Computed values

* Pd2Si (palladium silicide) (P-62m, hexagonal), antisite mixing between the sublattices, degree of long-range order η = 0.76, 1 for perfect order, 0 for a random alloy, no lattice vibrations, isotropic average: r2SCAN + Kubo-Greenwood on PBEsol geometries (remark: not checked against measurements; part may come from the host's own distortion; the lattice partly rebuilt itself on relaxing; a cell changed shape, which a film might not allow; not fully relaxed) residual resistivity ρ0 136 micro-ohm cm
* RuAl (ruthenium aluminide) (Pm-3m, cubic), Ru lattice sites left vacant at random, c = 11.8/100 per lattice site, or 24% relative to Ru sites only, static ions, directional average: LDA + Kubo-Greenwood on PBEsol geometries (remark: not checked against measurements) residual resistivity ρ0 74.5 micro-ohm cm, ρ_res/c (c = defect concentration) 6.3 μΩ cm per % of sites